{"compound": "niobium molybdenum boride NbMo3B5", "space_group": "I4_1/amd", "method": "r2SCAN meta-GGA", "formation energy [eV/atom]": -0.6}
{"compound": "CuAl2-type Zr2Ni(1 1 1) surface", "system": "non-spin-polarized", "method": "r2SCAN meta-GGA", "work function [eV]": 3.7}
{"compound": "SnIr2TeS2(0 0 1) surface", "space_group": "P2_1", "method": "r2SCAN meta-GGA", "remark": "on (001), next to Ir", "barrier to splitting gaseous CH4 in r2SCAN [eV]": 0.45, "barrier to splitting adsorbed CH4 in r2SCAN [eV]": 0.55, "transition-state energy for splitting CH4 in r2SCAN [eV]": 0.45}
{"compound": "strontium cobalt aluminum oxide Sr2CoAlO5", "space_group": "Ima2", "method": "HSE06 hybrid DFT", "calculated band gap [eV]": 2.4}
{"compound": "lutetium silver bismuth oxide Lu15AgBi16O48", "space_group": "P1", "method": "r2SCAN meta-GGA", "formation energy [eV/atom]": -2.4}
{"compound": "tin oxide Sn5O8", "space_group": "Pca2_1", "method": "r2SCAN+rVV10", "formation energy [eV/atom]": -1.8}
{"compound": "sodium praseodymium telluride NaPrTe2", "space_group": "Fd-3m", "method": "r2SCAN+rVV10", "density [g/cm³]": 5.22, "energy above competing phases [meV/atom]": -67}
{"compound": "AcTeF", "space_group": "P6_3/mmc", "method": "r2SCAN meta-GGA", "density [g/cm³]": 7.77, "energy above competing phases [meV/atom]": -21, "cohesive energy [eV/atom]": 5.37}
{"compound": "CdBeSe2", "space_group": "Pna21", "method": "HSE06 hybrid DFT", "calculated least direct gap [eV]": 2.86}
{"compound": "ordered CuGaTe0.5S1.5", "space_group": "C2", "method": "r2SCAN meta-GGA", "formation energy [eV/atom]": -0.6}
{"compound": "ordered Sn0.5Si0.5S2(1 1 0) surface", "space_group": "I-4", "method": "r2SCAN meta-GGA", "surface energy [J/m2]": 0.5}
{"compound": "NaCl-type strontium telluride", "method": "r2SCAN+rVV10", "formation energy [eV/atom]": -2.0}